Compound  Symmetry  Functional  Result
cubic perovskite RbPbCl3  Pm-3m, No. 221  r2SCAN+rVV10  single-crystal elastic constant C11 62.8 GPa; single-crystal elastic constant C12 7.6 GPa; single-crystal elastic constant C44 4.1 GPa
W-Mo-Cr compound WMo2Cr3  Cmmm, No. 65  r2SCAN  worst-axis ρ0λ 10.2 ×10⁻¹⁶ Ω m²; degree of transport spin polarisation -25 %